Computed values

Task: estimate the rev-vdW-DF2 result for Sn2Pb2Te3Se (space group Cm, monoclinic).
Answer: electron band mass 0.19 m₀

Task: estimate the LDA result for the Zn2CdSe3 (010) surface (space group Cc, monoclinic) (12.3 Å slab).
Answer: E_vac − E_VBM 5.8 eV

Q: What does r2SCAN+rVV10 give for Bi substituting for W (next to 6 Se) in W3MoSe3Te5 (space group P3m1) (1 in 9)?
A: The ΔE_sub is 2.8 eV.

Task: estimate the GGA-PBEsol result for a neutral F interstitial in ZnHgSe2 (space group Pmn2_1, orthorhombic) (supercell size: 32 atoms).
Answer: greatest distance moved by any host atom 0.308 Å

Task: estimate the HSE result for Sn3PtRh2La3 (space group P-62m, hexagonal) (remark: doubtful: it includes the strain energy of another functional's geometry).
Answer: ΔEf -1.1 eV per atom

Q: What does HSE give for the Cr5V (010) surface (space group Cmmm, orthorhombic) (12.0 Å slab) (remark: doubtful: it includes the strain energy of another functional's geometry)?
A: The surface formation energy is 3.8 J/m².

Q: What does HSE give for BaPtGaSn2 (space group I4mm)?
A: The electronic density of states near the Fermi level (within about 0.4 eV) is 0.307 states/eV per atom, the isotropic shear modulus μ (Hill approximation) is 33.31 GPa, the polycrystalline Young's modulus (Hill) is 85.67 GPa, the C11 is 108.5 GPa, the C12 is 34.57 GPa and the C13 is 51.46 GPa.

Q: What does r²SCAN give for P substituting for N in Ti6CN2 (space group P42/mnm) (1 in 8)?
A: The electronic density of states near the Fermi level (within about 0.4 eV) is 0.514 states/eV per atom.

Q: What does GGA-PBEsol give for Pb3MgS3Se (space group Cm, monoclinic)?
A: The volume per atom is 24 Å^3/atom.

Q: What does HSE12s give for the Ag5Pd4 (001) surface (space group I4/mmm, tetragonal) (7.9 Å slab) (remark: doubtful)?
A: The electronic density of states near the Fermi level (within about 0.2 eV) is 0.263 states/eV per atom.

Q: What does HSE give for SnPd4Au (space group Pm, monoclinic)?
A: The calculated band gap is 0.0 eV.

Q: What does WC give for a neutral missing Cs atom in TaCs2OCl5 (space group I4mm, tetragonal) (supercell size: 36 atoms)?
A: The M_tot per cell is 0.997 Bohr magnetons and the largest atomic spin magnetic moment is 0.215 Bohr magnetons.

Task: estimate the r²SCAN result for a neutral missing S atom (next to 1 Ni) in a sheet of Ta2NiS6 (supercell size: 27 atoms).
Answer: geometric thickness (center to center of the outermost atoms) 3.662 Å and greatest distance moved by any host atom 0.505 Å

Q: What does evGW0@PBEsol give for substitutional Sn on the Ti site in Ruddlesden–Popper Ti2Sr3O7 (space group I4/mmm, tetragonal) (1 out of 8)?
A: The calculated largest energy gap near the Fermi level is 4.163 eV and the calculated E_LUMO − E_HOMO is 4.163 eV.
As measured, undoped Ti2Sr3O7 (layered perovskite, I4/mmm) has a band gap of 3.2 eV.

Task: estimate the rVV10 result for a sheet of WMo2S3Te3 (space group Cm) (1 layer) (remark: doubtful).
Answer: E_vac − E_VBM 5.9 eV

Task: estimate the optPBE-vdW result for a neutral O vacancy (site 3 of 3) in Sr3Ta2O7 (space group I4/mmm) (24-atom cell, from the pure elements) (remark: doubtful: it includes the strain energy of another functional's geometry).
Answer: energy of formation 6.2 eV

Task: estimate the SevenNet-0 (machine-learned potential) result for Rh2SrSiAs (space group I4mm, tetragonal).
Answer: C44 28.34 GPa, νH 0.366, aggregate compressional wave velocity VP 4.349 km/s, transverse elastic wave velocity in the polycrystal 2.001 km/s and Debye temperature from elastic wave velocities 253.4 K

Task: estimate the GGA-PBEsol result for Bi8O8Te3S (space group P4/mmm, tetragonal).
Answer: volume per atom 19 Å^3/atom

Q: What does r2SCAN+SOC give for CaPt4Al6 (space group P-6m2)?
A: The electronic density of states near the Fermi level (within about 0.4 eV) is 0.348 states/eV per atom.

Task: estimate the HSE result for the ZnScLa2 (110) surface (space group P4mm, tetragonal) (5.0 Å slab) (remark: doubtful: it includes the strain energy of another functional's geometry).
Answer: surface formation energy 0.8 J/m²

Q: What does HSE give for a (110) film of Co2GaAl (about 8 Å thick, with Mn for the outermost Al)?
A: The electronic density of states near the Fermi level (within about 0.2 eV) is 0.354 states/eV per atom, the spin polarization ratio near the Fermi energy is -21.69 % and the largest atomic spin magnetic moment is 3.927 Bohr magnetons.

Task: estimate the HSE06+D3 result for C2NH8Br (space group P2_1/m, monoclinic).
Answer: calculated largest energy gap near the Fermi level 6.231 eV and calculated E_LUMO − E_HOMO 6.231 eV

Task: estimate the HSE result for the PbRb2O3 (110) surface (space group Pnma, orthorhombic) (7.9 Å slab).
Answer: conduction band minimum below the vacuum level 2.0 eV

Task: estimate the rev-vdW-DF2 result for Cd substituting for Sn (site 1 of 2) in Mn2FeSn3 (space group Cmmm) (1 in 18) (remark: doubtful: it includes the strain energy of another functional's geometry).
Answer: ΔE_sub 1.1 eV